Computed values

An Y substitutional on Al paired with a N interstitial in aluminum nitride (charge +1, spin 1, about C1 symmetry, nucleus: Al with 5 N at 1.85 to 2.30 Å, 2.3 Å from the atom with the most spin) was studied in r2SCAN on HSE06 geometries, where its quadrupole coupling constant CQ(²⁷Al) equals 16.7 MHz and its atomic spin population (Voronoi partitioning) equals 0.019 electrons.